Calculated properties

Crystal	Space group	Method	Remark	Formation energy per atom [eV/atom]
Sr4AuIn3	Pmm2	PBEsol	doubtful: it relaxed to a cell whose proportions differ from the given one's by over 8%	-0.49
ScHf2NbC4	P2/m	BEEF-vdW	-	-0.83